Compound & Space group & Theory & Calculated excess of the optical onset over the energy gap [eV] & Direct absorption edge (α = 10 μm⁻¹) [eV] & Direct optical absorption coefficient α at λ = 589 nm [per μm] & Photovoltaic efficiency limit of a 0.5 μm film from direct optical transitions [%] \\
\hline
C$_{16}$H$_4$N$_4$Cl$_4$ & P-1, no. 2 & r2SCAN+rVV10 shifted to the HSE06 gap & 0.03 & 2.30 & 0.00 & 16.7 \\
Ba2LaCu5S6 & C2/m & r2SCAN shifted to the HSE06 gap & 0.56 & 3.04 & 0.31 & 13.3 \\
InF & Aem2, no. 39 & r2SCAN+rVV10 shifted to the HSE06 gap & 0.76 & 2.48 & 0.00 & 9.7 \\
RbKMnSe$_2$S & C2/m, no. 12 & r2SCAN+rVV10 shifted to the HSE06 gap & 0.19 & 1.06 & 21 & 23.7 \\
Ru$_2$SeS$_3$ & P2$_1$, no. 4 & r2SCAN shifted to the HSE06 gap & 0.89 & 2.87 & 0.41 & 10.9 \\
Hf$_2$ON$_2$ & P1, no. 1 & r2SCAN shifted to the HSE06 gap & 0.32 & 3.65 & 0.00 & 12.7 \\
BaPb3Te4 & Cmmm & r2SCAN+rVV10 shifted to the HSE06 gap & 0.17 & 1.97 & 22 & 26.9 \\
Co2OF3 & Imma & r2SCAN+U shifted to the HSE06 gap & 0.13 & 2.50 & 0.00 & 12.0 \\
Cs3SnPSe7 & P-1 & r2SCAN+rVV10 shifted to the HSE06 gap & 0.08 & 2.99 & 0.00 & 11.8 \\
Ba$_2$Ru$_3$O$_8$ & C2/m, no. 12 & r2SCAN shifted to the HSE06 gap & 0.02 & 2.22 & 5.7 & 23.5 \\
CrTa$_2$O$_6$ & P-1, no. 2 & r2SCAN+U shifted to the HSE06 gap & 0.11 & 1.44 & 17 & 30.1 \\
Gd$_2$H$_4$Se & R-3m, no. 166 & r2SCAN shifted to the HSE06 gap & 0.45 & 2.88 & 0.00 & 9.6 \\
BaAg$_2$GeSeS$_3$ & Cm, no. 8 & r2SCAN+rVV10 shifted to the HSE06 gap & 1.25 & 3.18 & 0.016 & 4.7 \\
Pb3Bi2Se2S4 & R-3m & r2SCAN+rVV10 shifted to the HSE06 gap & 0.51 & 2.06 & 11 & 21.1 \\
TlPbVCl$_6$ & P312, no. 149 & r2SCAN+U+rVV10 shifted to the HSE06 gap & 0.01 & 4.58 & 0.00 & 11.6 \\
C$_{14}$H$_{14}$O$_3$ & P-1, no. 2 & r2SCAN+rVV10 shifted to the HSE06 gap & 0.04 & 2.97 & 0.00 & 5.3 \\